{"compound": "alpha-quartz SiO2", "space_group": "P3221", "system": "interstitial O next to interstitial O, charge +1, spin 1/2, about C2 symmetry, nucleus: O with 2 Si at 1.64 Å, 2.08 Å from the atom with the most spin, mean of 2 alike", "method": "HSE06", "remark": "the sign means little, as η is near 1", "quadrupolar coupling constant χ of oxygen-17 [MHz]": -5.10, "asymmetry parameter of the electric-field-gradient (EFG) tensor": 0.91}
{"compound": "beta-Ga2O3", "space_group": "C2/m", "system": "Al on Ga's site next to interstitial O, charge +1, spin 1/2, on the Ga site with 6 O at a mean 2.00 Å, about C1 symmetry, nucleus: O with 1 O at 1.31 Å and 1 Al at 1.91 Å, part of the defect and with the most spin", "method": "r²SCAN on HSE06 geometries", "quadrupolar coupling constant χ of oxygen-17 [MHz]": 14.4, "∫(ρ↑ − ρ↓) dV over the atom's Voronoi cell [electrons]": 0.482}
{"compound": "monoclinic ZrO2", "space_group": "P21/c", "system": "La on Zr's site, charge 0, spin 1/2, about C1 symmetry, nucleus: O with 2 Zr at 2.05 to 2.12 Å, 1 O at 2.10 Å and 1 La at 2.37 Å, with the most spin", "method": "r²SCAN on HSE06 geometries", "remark": "a lower, rearranged state exists", "quadrupolar coupling constant χ of oxygen-17 [MHz]": -7.43, "∫(ρ↑ − ρ↓) dV over the atom's Voronoi cell [electrons]": 0.463}
{"compound": "monoclinic HfO2", "space_group": "P21/c", "system": "N on O's site next to N on O's site, charge +3, spin 1/2, on the O site with 3 Hf at a mean 2.08 Å and the O site with 3 Hf at a mean 2.08 Å, about C1 symmetry, nucleus: O with 4 Hf at 2.14 to 2.24 Å, 2.6 Å from the atom with the most spin", "method": "r²SCAN on HSE06 geometries", "quadrupolar coupling constant χ of oxygen-17 [MHz]": -0.89, "∫(ρ↑ − ρ↓) dV over the atom's Voronoi cell [electrons]": 0.011}
{"compound": "HfSiO4", "space_group": "I41/amd", "system": "N_O–V_O, charge +2, spin 1/2, about Cs symmetry, nucleus: O with 1 Si at 1.63 Å and 2 Hf at 2.14 to 2.19 Å, 2.95 Å from the atom with the most spin, mean of 2 alike", "method": "PBEsol on HSE06 geometries", "remark": "the sign means little, as η is near 1", "quadrupolar coupling constant χ of oxygen-17 [MHz]": -2.40}
{"compound": "θ-Al2O3", "space_group": "C2/m", "system": "vacancy of Al, charge -1, spin 1, on the Al site with 4 O at a mean 1.77 Å, about C2h symmetry, nucleus: O with 2 Al at 1.89 Å, with the most spin, mean of 2 alike", "method": "r²SCAN on HSE06 geometries", "quadrupolar coupling constant χ of oxygen-17 [MHz]": -14.5, "∫(ρ↑ − ρ↓) dV over the atom's Voronoi cell [electrons]": 0.850}
{"compound": "HfZrO4", "space_group": "Pc", "system": "vacancy of O next to a vacancy of O, polar orthorhombic phase, Hf and Zr in alternate (001) planes, charge +1, spin 1/2, on the O site with 1 Hf and 2 Zr at a mean 2.11 Å and the O site with 2 Hf and 2 Zr at a mean 2.19 Å, about C1 symmetry, nucleus: O with 2 Zr at 2.11 to 2.24 Å and 2 Hf at 2.20 to 2.24 Å, 4.54 Å from the atom with the most spin", "method": "r²SCAN on HSE06 geometries", "quadrupolar coupling constant χ of oxygen-17 [MHz]": -0.74, "∫(ρ↑ − ρ↓) dV over the atom's Voronoi cell [electrons]": 0.053}
{"compound": "InGaZnO4", "space_group": "P2/m", "system": "point defect Os_Ga, Ga and Zn ordered in rows, charge +3, spin 1, about Cs symmetry, nucleus: O with 1 Ga at 1.93 Å, 1 Os at 2.06 Å and 2 Zn at 2.10 Å, 2.06 Å from the atom with the most spin", "method": "r²SCAN on HSE06 geometries", "remark": "the sign means little, as η is near 1", "quadrupolar coupling constant χ of oxygen-17 [MHz]": 2.39}
{"compound": "α-quartz GeO2", "system": "point defect B_Ge, charge +1, spin 1, about C1 symmetry, nucleus: O with 1 B at 1.56 Å and 1 Ge at 1.90 Å, with the most spin", "method": "r²SCAN on HSE06 geometries", "remark": "a lower, rearranged state exists; the sign means little, as η is near 1", "quadrupolar coupling constant χ of oxygen-17 [MHz]": -10.2}
{"compound": "tetragonal SrTiO3", "system": "point defect Al_Ti, charge +1, spin 1, about C1 symmetry, nucleus: O with 1 Al at 1.89 Å, 1 Ti at 1.95 Å and 3 Sr at 2.77 to 2.82 Å, 2.61 Å from the atom with the most spin", "method": "r²SCAN on HSE06 geometries", "remark": "some of the distortion may be the host's own", "quadrupolar coupling constant χ of oxygen-17 [MHz]": -0.82, "∫(ρ↑ − ρ↓) dV over the atom's Voronoi cell [electrons]": 0.164}
{"compound": "rutile SnO2", "system": "point defect Mg_Sn, charge -1, spin 1/2, about Cs symmetry, nucleus: O with 2 Sn at 2.14 to 2.17 Å and 1 Mg at 2.20 Å, with the most spin", "method": "r²SCAN on HSE06 geometries", "quadrupolar coupling constant χ of oxygen-17 [MHz]": -10.3, "∫(ρ↑ − ρ↓) dV over the atom's Voronoi cell [electrons]": 0.729}
{"compound": "ZnO", "system": "point defect N_i, charge +2, spin 1/2, about Cs symmetry, nucleus: O with 4 Zn at 1.93 to 1.97 Å, 2.71 Å from the atom with the most spin, mean of 2 alike", "method": "DD-PBE0 on HSE06 geometries", "remark": "this charge is never the stable one; the sign means little, as η is near 1", "quadrupolar coupling constant χ of oxygen-17 [MHz]": -1.88}
{"compound": "bixbyite In2O3", "system": "F_O–Mg_In, charge +1, spin 1/2, on the In site with 6 O at a mean 2.18 Å, about C1 symmetry, nucleus: O with 4 In at 2.14 to 2.30 Å, 2.7 Å from the atom with the most spin", "method": "r²SCAN on HSE06 geometries", "quadrupolar coupling constant χ of oxygen-17 [MHz]": -1.40, "∫(ρ↑ − ρ↓) dV over the atom's Voronoi cell [electrons]": 0.117}